Calculated properties

crystal; symmetry; system; theory; remark; result; measured
Bi1 F1 Te1; P6_3mc; ε_biax = +2% in the (0001) plane; PET-MAD-S 1.6 (machine-learned potential); -; lowest zone-center optical phonon frequency (negative if imaginary) 10.92 cm^-1; -
Al2 Au1 Ni1 Ti2; P-6m2; -; WC; -; calculated bandgap 0.0 eV; -
Ba2ZrSnO6; P4/mmm; -; hybrid DFT (HSE06); -; "unit-cell parameter a 4.168 angstrom; unit-cell parameter c 8.272 angstrom; mass per unit volume 6.708 g/cm³; average nearest-neighbour interatomic distance 2.237 angstrom"; -
Al8 Ba1 Sr3; P3m1; -; DFT (PBEsol); -; calculated bandgap 0.0 eV; -
Be2 Bi2 K1 Li1; P-3m1; -; PET-MAD-S 1.6 (machine-learned potential); -; compression modulus 32 GPa; -
MgZr2Ir3; P4/mmm; -; r²SCAN+D3(BJ)-ATM; -; D(E) averaged from about 0.2 eV below to about 0.2 eV above E_F 0.461 states/eV per atom; -
Br6 Cs1 Pb2 Rb1; Pmn2_1; -; MACE-MPA-0 (machine-learned potential); -; E_f -1.5 eV/atom; -
InGa2AlSb2As2; Cm; -; DFT (r2SCAN); -; "mass per unit volume 5.146 g/cm³; average nearest-neighbour interatomic distance 2.533 angstrom; unit-cell parameter a 14.03 angstrom; b lattice parameter 4.262 angstrom; unit-cell parameter c 7.388 angstrom; β (conventional cell) 99.78 °"; -
HgPO2I; P21/m; -; DFT (LDA); -; direction-averaged hole mass m_h (harmonic mean) 1.148 m0; -
Cu3 Ir1; Pm-3m; -; SevenNet-0 (machine-learned potential); -; "Hill shear modulus 61.99 GPa; aggregate Young's modulus Y (VRH) 167.8 GPa; c11 229.6 GPa; c12 170.7 GPa; c44 101.5 GPa; Poisson's ratio ν_H in the Hill approximation 0.353"; -
Co1 Ni3; R-3m; ε_biax = +0.8% in the (0001) plane; r²SCAN+rVV10; -; "D(E) averaged from about 0.2 eV below to about 0.2 eV above E_F 1.083 states/eV per atom; mean magnitude of the group velocity on the Fermi surface 3.391 10⁵ m/s; spin polarization near E_F -74.19 %; max. atomic spin moment m_s 1.942 Bohr magnetons; E_strained − E_unstrained 2.279 meV/atom; mean in-plane stress (negative in compression) 3.949 GPa"; unstrained Co1 Ni3 (Fm-3m): ordered moment 1.9 μB (for Co, neutron diffraction)
LuInSe2; R3m; -0.5% biaxial strain in the (0001) plane; HISS; without LO-TO splitting; highest optical phonon frequency at Γ 172 cm^-1; -
GdNi4Sn; Cmmm; -; PET-OMat-S (machine-learned potential); -; E_f -0.4 eV/atom; -
Au1 Li1 Ni6 Pt4; I4/mmm; -; TM; doubtful: it includes the strain energy of another functional's geometry; E_f -0.1 eV/atom; -
LaPtCu4; F-43m; -; WC; -; cell volume per atom 15 Å³/atom; -
LaCo2Ge2; I4/mmm; -; DFT (PBEsol); -; cell volume per atom 17 Å³/atom; -